Computed values

Calculations on Br1 Sb1 Se1 (P3m1, trigonal) with rVV10 yield a shear modulus (Hill average) of 14.08 GPa, a Young's modulus (Hill average) of 36.12 GPa, an elastic constant C11 of 60.95 GPa, an elastic constant C12 of 20.71 GPa, an elastic constant C13 of 16.00 GPa and an elastic constant C33 of 33.69 GPa.
Calculations on ordered Hf₀.₅Ti₀.₅O₂ (I4₁md, tetragonal) with vdW-DF-cx yield a shear modulus (Hill average) of 97.93 GPa, a Young's modulus (Hill average) of 256.3 GPa, a Poisson's ratio (Hill average) of 0.309, a longitudinal speed of sound in a polycrystal of 7.111 km/s, a transverse speed of sound in a polycrystal of 3.741 km/s and an elastic Debye temperature of 552.0 K.
Calculations on Mg2AuGaSe4 (I-42m) with PET-OMat-S (machine-learned potential) yield a shear modulus (Hill average) of 17.87 GPa, a Young's modulus (Hill average) of 47.89 GPa, an elastic constant C11 of 66.68 GPa, an elastic constant C12 of 45.64 GPa, an elastic constant C13 of 40.45 GPa and an elastic constant C33 of 63.90 GPa.
With r²SCAN, we obtain for Ag2 In2 S1 Te3 (C2, monoclinic) a shear modulus (Hill average) of 14.33 GPa, a Young's modulus (Hill average) of 38.79 GPa, a Poisson's ratio (Hill average) of 0.353, a longitudinal speed of sound in a polycrystal of 3.333 km/s, a transverse speed of sound in a polycrystal of 1.588 km/s and an elastic Debye temperature of 168.6 K.
Calculations on Ag3 Au2 Pd2 (C2/m, monoclinic) with PET-OMAD-S (machine-learned potential) yield a shear modulus (Hill average) of 43.83 GPa, a Young's modulus (Hill average) of 119.7 GPa, a Poisson's ratio (Hill average) of 0.365, a longitudinal speed of sound in a polycrystal of 3.867 km/s, a transverse speed of sound in a polycrystal of 1.784 km/s and an elastic Debye temperature of 237.3 K.
Calculations on PbTi2SnO6 (Amm2) with MACE-MPA-0 (machine-learned potential) (remark: doubtful: it relaxed to a cell whose proportions differ from the given one's by over 8%) yield a shear modulus (Hill average) of 39.01 GPa, a Young's modulus (Hill average) of 98.55 GPa, a Poisson's ratio (Hill average) of 0.263, a longitudinal speed of sound in a polycrystal of 4.524 km/s, a transverse speed of sound in a polycrystal of 2.565 km/s and an elastic Debye temperature of 348.3 K.
With PBEsol, we obtain for Ag1 In1 Se4 Si1 (I4̄, tetragonal) a shear modulus (Hill average) of 19.18 GPa, a Young's modulus (Hill average) of 48.67 GPa, an elastic constant C11 of 52.09 GPa and an elastic constant C12 of 27.54 GPa.
With PET-MAD-S 1.6 (machine-learned potential), we obtain for Be2 Hg1 Se1 Te3 Zn1 (Pmm2, orthorhombic) a shear modulus (Hill average) of 27.79 GPa, a Young's modulus (Hill average) of 70.78 GPa, a highest zone-centre vibration of the computed cell of 469.0 cm⁻¹, an energy of mixing from Hg3ZnSeTe3 and Be3ZnSeTe3 in the Pmm2 structure of 15.70 meV/atom, a Poisson's ratio (Hill average) of 0.274 and a longitudinal speed of sound in a polycrystal of 3.839 km/s.
With SevenNet-0 (machine-learned potential), we obtain for Ag1 Au1 In2 Ni6 (Cm, monoclinic) a shear modulus (Hill average) of 27.17 GPa, a Young's modulus (Hill average) of 76.27 GPa, a highest zone-centre vibration of the computed cell of 283.8 cm⁻¹, an energy of mixing from AgNi3In and AuNi3In in the P-1 structure of -0.866 meV/atom, a Poisson's ratio (Hill average) of 0.403 and a longitudinal speed of sound in a polycrystal of 4.032 km/s.
With MACE-MPA-0 (machine-learned potential), we obtain for Ga3 In2 Ni1 Y3 (P6̄2m, hexagonal) a shear modulus (Hill average) of 31.09 GPa, a Young's modulus (Hill average) of 81.07 GPa, an elastic constant C11 of 88.98 GPa, an elastic constant C12 of 49.11 GPa, an elastic constant C13 of 59.27 GPa and an elastic constant C33 of 117.1 GPa.
With rVV10, we obtain for Br6 Sn1 Zr1 (C2/m, monoclinic) a shear modulus (Hill average) of 9.50 GPa, a Young's modulus (Hill average) of 24.70 GPa and a Poisson's ratio (Hill average) of 0.299.
With PET-MAD-S 1.6+D3(BJ) (machine-learned potential), we obtain for Al1 Ga6 In1 S4 Se4 (Cm, monoclinic) a shear modulus (Hill average) of 20.22 GPa, a Young's modulus (Hill average) of 50.85 GPa, a highest zone-centre vibration of the computed cell of 427.8 cm⁻¹, an energy of mixing from Ga3AlSe2S2 and Ga3InSe2S2 in the P3m1 structure of -5.445 meV/atom and a Poisson's ratio (Hill average) of 0.257.